1. ordered Mg0.25Cd0.75Se (No. 215): HSE06 computed band gap Eg 2.0 eV
2. trirutile-type lithium hexafluoromolybdate(IV) (No. 136): HSE06 computed band gap Eg 2.1 eV
3. K4ZnBi2 (C2221): HSE06 computed band gap Eg 1.0 eV
4. InGa7Sb8 (F-43m): r²SCAN+rVV10 computed band gap Eg 0.3 eV
5. yttrium oxytelluride (No. 15): HSE06 computed band gap Eg 2.2 eV
6. tetragonal CsN3 (I4/mcm): HSE06 computed band gap Eg 5.5 eV
7. Na3GaS3 (P21/c): DD-r²SCANH with spin-orbit coupling computed band gap Eg 5.2 eV
8. ZrSnO3 (No. 148): r²SCAN+rVV10 computed band gap Eg 2.4 eV
9. Ca4Bi2O9 (No. 165): HSE06 computed band gap Eg 3.2 eV
10. CsErSe2 (No. 166): HSE06 (remark: 4f levels left out) computed band gap Eg 2.6 eV
11. Li3YIn4 (No. 229): r²SCAN+rVV10 computed band gap Eg 0.0 eV
12. Sr2Hf3O8 (C2/m): HSE06 computed band gap Eg 6.0 eV